First-principles data

crystal  symmetry  system  method  remark  result
CuPtF6  P-1  -  HISS  -  computed energy gap 4.80 eV
BaBi2Al2O7  R32  -  GGA-PBEsol  doubtful  hole effective mass mh* harmonically averaged over directions 1.635 m_e
TiZrVTe6  Cm  +1.6% biaxial strain in the (001) plane, other dimensions held  r²SCAN  -  mean density of states in a window of roughly ±0.2 eV centred on EF 0.355 states/eV per atom; DOS spin polarization near EF 40.33 %; largest on-site spin moment 1.901 Bohr magnetons
HfZrCo2Ni2Zn2  P-4m2  -  TM  -  mean density of states in a window of roughly ±0.2 eV centred on EF 0.763 states/eV per atom